DFT results

the reaction Si2H6* → SiH3SiH2* + H* on Si-terminated CoSi2(111) precovered with 16.1 Si per nm², 1.12 nm² cell / RPBE//rev-vdW-DF2 (remark: the reactant is unbound in this method, so this means little) / activation energy (Ea) relative to the adsorbed reactant state 0.66 eV
bare TaN(100) in the cubic structure following chlorine adsorption, 1.3 × 10¹⁴ cm⁻² Cl added, 0.77 nm² cell / r2SCAN+rVV10 (remark: from a provisional projection; the starting surface has a lower form) / mean ICOHP for Cl-Ta pairs where the added Cl binds to 1 Ta -4.49 eV / avg. Cl-Ta bond order from ICOBI, added Cl on 1 Ta 0.68
gas-phase reaction PH2(tBu) + HF → PH(tBu)F + H2 / transition-state theory on ωB97M(2)//PBE0-D3(BJ) (remark: not checked against measurements; the barrier from the reactants' complex may be much higher) / log10 of the pseudo-first-order rate constant in s⁻¹ at 100 Pa of co-reactant and 200 °C -23.7 / log10 of the pseudo-first-order rate constant in s⁻¹ at 100 Pa of co-reactant and 300 °C -19.1 / log10 of the pseudo-first-order rate constant in s⁻¹ at 100 Pa of co-reactant and 400 °C -15.8
hydroxylated m-HfO2(-111) with terminal and bridging OH coverages of 2.3 and 2.3 nm⁻², surface Hf atom (bonded to 6 O, and to I of the adsorbate; 1.6 Å below the adsorbate-free surface's top heavy atom) beside intact adsorbed EtI, coverage 0.76 per nm² / PBEsol ΔSCF on r2SCAN+rVV10 geometries (remark: its lab check passed, but had no case like this; its calibration, in a metal, may not carry over; less sure for a transition metal in a compound) / hafnium 4f7/2 ionisation energy referred to the adsorbate-free surface's vacuum level after calibration against a single measured line 21.18 eV
gas-phase reaction ScCl2(OiPr) → ScCl2 + OiPr / r2SCAN-D4//PBE0-D3(BJ) (remark: not checked against measurements) / DH_298 (bond dissociation enthalpy) 480.9 kJ mol⁻¹
the reaction Ti(N(CH3)2)3(NH3)(Cp)* → Ti(N(CH3)2)3(Cp)* + NH3* on N/Ti-terminated TiN(100) / optB88-vdW//rev-vdW-DF2 (remark: the same calculation in rev-vdW-DF2 missed its lab check; only an estimate, as no saddle converged) / activation energy (Ea) relative to the adsorbed reactant state 0.28 eV
silicon (No. 227), ordered alloy with C substituting for 1 of 8 Si atoms, neutral Si7C cell of symmetry P-43m, in shear on (111) along [11-2], other stresses relaxed / r2SCAN / deformation energy (1.4% strain in shear) 0.8 meV/atom / deformation energy (3.5% strain in shear) 4.7 meV/atom / deformation energy (7% strain in shear) 17.9 meV/atom / deformation energy (10.5% strain in shear) 38.2 meV/atom / deformation energy (14% strain in shear) 63.6 meV/atom / deformation energy (17.5% strain in shear) 92.3 meV/atom
reduced-density amorphous InGaZnO4 (ρ = 4.75 g cm⁻³), Ga atom (neighbours O at 1.86, 1.86 and 1.89 Å; H at 1.57 Å; nearest metal In at 2.97 Å; 1.57 Å from the defect) at an O vacancy holding one H (charge +1; as H on metal; the missing O was bonded to 2 In and 1 Ga; nearest metals Ga at 1.7 Å, In at 2.1 Å, Zn at 3.3 Å, In at 3.4 Å and In at 3.6 Å) / LAK on r2SCAN geometries (remark: such values missed their lab check; a learned potential made the glass; includes a lasting rearrangement of the glass) / C_Q(⁷¹Ga) -17.5 MHz / quadrupolar asymmetry parameter ηQ 0.34
the reaction acac* + O* → CH3C(O)CC(CH3)O* + OH* on Ir(211), acac: acetylacetonate / RPBE//rev-vdW-DF2 (remark: not checked against measurements) / reaction energy for separately adsorbed reactants and products -0.20 eV
decomposition of adsorbed SiH3OC(CH3)(CHC(CH3)(O)) to adsorbed SiH2OC(CH3)(CHC(CH3)(O)) and an adsorbed hydrogen atom on the silicon-terminated (011) surface of RhSi in the MnP structure (indexed with b < a < c) / rev-vdW-DF2 (remark: this method missed its lab check; the saddle is mainly another motion than the bond's breaking) / transition-state level on the energy profile, with the gas-phase reactant as zero -1.84 eV
amorphous TiO2 with 4.1 OH per nm², carrying the product of Ru(dmbd)(CO)3 → Ru(dmbd)(CO)2* + CO, reaction Ru(dmbd)(CO)2* + H2 → Ru(dmbd)(CO)(H2)* + CO, 1.46 nm² cell / r2SCAN+rVV10 (remark: one patch of a glass that a learned potential made) / QTAIM charge of the reacting Ru atom at the transition state 0.78 e / QTAIM charge of the reacting C atom at the transition state 1.20 e
a-ZrO2-coated a-Al2O3, Al atom (bonded to 4 O at 1.77 to 1.82 Å; 4.6 Å into the amorphous Al2O3 from the interface) in a stack / r2SCAN ΔSCF on HSE06 geometries (remark: atoms' shifts narrowly missed their lab check; one small model of the interface; the frozen core made Al's shifts 12% off in test molecules) / Al 2p core-electron binding energy shift (ΔCEBE), with the a-Al2O3 interior average set to zero 0.27 eV
wurtzite AlN (P63mc), Be on Al's site next to a vacancy of Al, net spin 0 μB at charge 0 and 1 μB at charge -1 / DD-r2SCAN (remark: the spin is unsure; may be a broken-symmetry spin state; such values missed their lab check) / Eem for electron capture at q = 0 (vertical, if radiative) 3.86 eV / vertical absorption energy for exciting an electron from the defect at charge -1 to the conduction band 5.33 eV / photon energy of vertical emission on hole capture at charge -1, if radiative 1.32 eV / vertical photoionisation energy for hole release from charge state 0 2.79 eV
θ-CuAl2 (I4/mcm), Mg on Al's site / PBEsol (remark: not checked against measurements) / change in defect formation energy at -1.5% volumetric strain under hydrostatic deformation 38 meV / change in defect formation energy at +1.5% volumetric strain under hydrostatic deformation -38 meV / E_f(ε) − E_f(0) for biaxial strain ε = -2% in the (001) plane 85 meV / E_f(ε) − E_f(0) for biaxial strain ε = +2% in the (001) plane -103 meV / ΔEf at -1% strain under uniaxial stress along [100] 14 meV / ΔEf at +1% strain under uniaxial stress along [100] -17 meV
alpha-Al2O3 (R-3c), Ge on Al's site, in the growth that favours it most, with chemical potentials relative to the elements of 0 eV for Ge and -4.1 eV for Al / r2SCAN with HSE06 band edges (remark: not checked against measurements) / E_f(q = +1, EF = E_VBM) -3.10 eV / E_f(q = 0, EF = E_VBM) 2.77 eV / E_f(q = -1, EF = E_VBM) 8.17 eV / E_f(q = -2, EF = E_VBM) 16.10 eV / defect formation energy with EF halfway between the VBM and CBM 0.95 eV
ZnTe (F-43m), interstitial Ru / DD-RSH-CAM / d_min(Ru–Zn), q = +2 2.82 Å / d_min(Ru–Zn), q = +1 2.76 Å / d_min(Ru–Zn), q = 0 2.66 Å / d_min(Ru–Zn), q = -2 2.45 Å
a C dangling bond (backed by three Si) near the interface of SiO2 on the polar faces of 4H-SiC, 0.8 Å into the 4H-SiC from interface 2, the C face, (000-1), of 4H-SiC against SiO2, total charge +1, reaction: C-H + H in a bond of the channel → bare C + H2 / HSE06 (remark: one path at one site in one model; an end point may not be fully relaxed; more than one step, with one saddle converged; this method missed its lab check) / energy of the transition state relative to the neutral dangling bond alone, H2 in the gas and a hole at the valence edge of 4H-SiC 0.57 eV
aqueous-phase Si–N bond cleavage by H2O in the silicon nitride model cluster Si(NH2)F2-N(SiH3)2, 3 further explicit waters, in pure water, associative path / LC-ωPBE-D3(BJ)/SMD//B3LYP-D4 (remark: this method missed its lab check) / G(reactant complex) − G(separated reactants) at 25 °C 21.0 kJ mol⁻¹ / Gibbs free energy change at 25 °C from the separated reactants to transition state 1 (Si-O bond-forming step) 35.9 kJ mol⁻¹ / free-energy difference at 25 °C (first intermediate, an adduct, minus separated reactants) 22.1 kJ mol⁻¹ / Gibbs free energy change from the isolated reactants to the second transition state (involving 3 H transfers) at 25 °C 25.7 kJ mol⁻¹ / relative free energy at 25 °C of the adduct formed as the second intermediate, with the sum of the isolated reactants set to zero -22.6 kJ mol⁻¹ / relative Gibbs energy of the third transition state (Si-O bond formation, 25 °C, separated reactants = 0) -5.6 kJ mol⁻¹
VI(g) + e⁻ → V⁻(g) + I(g) / CCSD(T)//ωB97X-D3(BJ) (remark: not checked against measurements; includes a large, rough spin-orbit shift) / thermodynamic energy threshold E_thr at 0 K 2.42 eV
bare, unpassivated NiSi(010) (space group No. 62, Pnma setting, b shortest), O atom (bonded to C, and to Si of the surface) of intact adsorbed acetic acid, coverage 0.89 per nm² / r2SCAN ΔSCF on r2SCAN+rVV10 geometries (remark: not checked against measurements; the thin slab distorts; the surface is metastable, as it has a lower form; at best metastable, as a reacted form is lower) / O 1s BE shift (after adding the work function of the surface without adsorbates, reference: O attached to C in AcOH vapor) -1.86 eV / O 1s initial-state shift vs. C-bound O in AcOH(g), adsorbate-free surface work function added 1.34 eV / electronic relaxation part of the work-function-corrected oxygen 1s XPS shift vs. O attached to C in AcOH vapour (Φ of the adsorbate-free surface added) -3.20 eV
gold (No. 225), in tension along [111], other stresses relaxed / r2SCAN / lowest phonon frequency at 5% tensile strain (small-supercell wavevectors, translational modes excluded, negative if imaginary) 1.03 THz
the aqueous equilibrium [MoOCl(OH)3(H2O)]⁻ + Cl⁻ + H⁺ ⇌ [MoOCl2(OH)2(H2O)]⁻ + H2O / r2SCAN-D4/SMD//B3LYP-D4 with no outer waters and a literature proton hydration energy (remark: not checked against measurements, and ωB97M-V/SMD's mean absolute error on binding constants is 8.1 log units) / log K value for the reaction at 25 °C 9.6
aqueous-phase HF2⁻-induced Zn–O cleavage of Zn(OH)(H2O)2–OIn(OH)2(H2O) (a cluster representing an oxide of In, Ga, Zn or Sn, such as IGZO or ITO), 3 further explicit waters, etchant at 1 mol/L, a path on which the metal first binds the new group / LC-ωPBE-D3(BJ)/SMD//B3LYP-D4 (remark: this method missed its lab check; the metal has fewer neighbors than in many solids, so may react far more easily than its film; the metal may hold too few waters; ωB97M-V's barriers on metals are below measured ones; forms with a further bridge, which can be much lower, were left out) / largest free energy barrier at 25 °C measured from the reactants or any preceding minimum 39.0 kJ mol⁻¹ / log10 of the reaction rate per bond in 1/s from the Eyring equation at 25 °C with 1 M etchant 6.0
aqueous cleavage of the Si-N bond of SiF-NH at a corner of the cage Si4(NH)6, whose other corners bear H (a cluster model of silicon nitride) by water, 3 further explicit waters, in pure water, an alternative to the lowest path found, associative path / r2SCAN-D4/SMD//B3LYP-D4 (remark: this method missed its lab check; ωB97M-V's Si-N barriers are far below those from measured etch rates) / largest free energy barrier at 25 °C measured from the reactants or any preceding minimum 70.6 kJ mol⁻¹
MoO2Br2* + Zn* -> MoO2Br* + ZnBr* on Mo (110) / harmonic transition-state theory on rev-vdW-DF2 (remark: this method missed its lab check on barriers; only an estimate, as no saddle converged) / log₁₀(k1/s⁻¹), forward step, per site with θ = 1 for each adsorbed reactant, T = 200 °C -1.6 / log₁₀(k1/s⁻¹), forward step, per site with θ = 1 for each adsorbed reactant, T = 300 °C 1.0 / log₁₀(k1/s⁻¹), forward step, per site with θ = 1 for each adsorbed reactant, T = 400 °C 2.8 / base-10 logarithm of the per-site reverse rate constant in s⁻¹ at 300 °C and unit coverages 4.3
AlN in the flat-layer P6_3/mmc-type hexagonal structure (planarity imposed), 8.33% of cation sites occupied by B, clamped to the wurtzite phase's (0001) plane at +1% biaxial strain, one quasi-random Al44B4N48 cell / HSE06 on r2SCAN+rVV10 geometries (remark: not checked against measurements) / anion-aligned VBM shift from the wurtzite film 1.05 eV / conduction-band edge referenced to that of the wurtzite film, with anion-site alignment 0.32 eV
CoO(EtCp) adsorbed on Co(0001) / rev-vdW-DF2 / nearest-neighbour distance from adsorbate Co to surface Co 2.39 Å / shortest adsorbate-to-substrate O–Co bond distance 1.90 Å / longest carbon-carbon bond length in the adsorbate 1.53 Å / longest intra-adsorbate Co-C bond length 2.08 Å / Co-O bond length of the adsorbed species 1.82 Å
an O vacancy near the interface of monoclinic HfO2(001) on amorphous SiO2, 0.6 Å into the amorphous SiO2 from interface 2, at a site bonded to 1 Hf + 1 Si / HISS (remark: one site in one model; not converged with the cell's size; the same calculation in HSE06 missed its lab check) / defect effective U parameter centered on charge state +1 -0.85 eV
aqueous-phase reaction between NH3 and Si(OH)3(OB(OH)2) producing B(OH)2(NH2) and Si(OH)4, undissociated molecules at 1 mol/L in pure water, no explicit solvent / DLPNO-CCSD(T)/CBS//B3LYP-D4 plus ωB97M-V/SMD solvation (remark: checked against only a few measurements) / reaction Gibbs energy ΔrG at 25 °C 18.1 kJ mol⁻¹
amorphous SiO2 film surface with an areal OH density of 4.1/nm², reaction [C4H11O2Si]* + Mo(CO)6 → [C4H11O2Si]Mo(CO)5* + CO at a full inhibitor layer of butyltrihydroxysilane (bound by Si(nBu)(OH)3 + H* → SiC4H11O2* + H2O; 2.8 per nm²), 1.45 nm² cell, gas at 10 Pa / transition-state theory on HSE06-D3(BJ)//r2SCAN+rVV10 (remark: not checked against measurements; an unconfirmed saddle; one patch of a glass that a learned potential made; the separated products may be too high; the slab has a lower form; with estimated vibrations) / log10 of the net rate per site in s⁻¹ at 150 °C, for this reaction in the absence of competing ones -10.1 / log10 of the net rate per site in s⁻¹ at 250 °C, for this reaction in the absence of competing ones -8.2 / log10 of the net rate per site in s⁻¹ at 350 °C, for this reaction in the absence of competing ones -6.9
potassium phosphide (K4P3) (No. 63), r2SCAN structure, axes a < b < c / PBEsol (remark: without dispersion, so weakly bound layers or chains may lie too far apart) / resistivity–mean free path product for transport along a, constant-λ approximation 29.5 ×10⁻¹⁶ Ω m² / ρ₀λ product along b (constant mean free path approximation) 1130 ×10⁻¹⁶ Ω m² / ρλ along the c axis at constant λ 186 ×10⁻¹⁶ Ω m² / ρ0λ from the directionally averaged conductivity in the constant-mean-free-path approximation 74.7 ×10⁻¹⁶ Ω m²
splitting of chemisorbed SiClI into adsorbed SiI and a chlorine adatom on Si-terminated TaSi2(10-12) / rev-vdW-DF2 (remark: this method missed its lab check) / activation energy (Ea) relative to the adsorbed reactant state 0.38 eV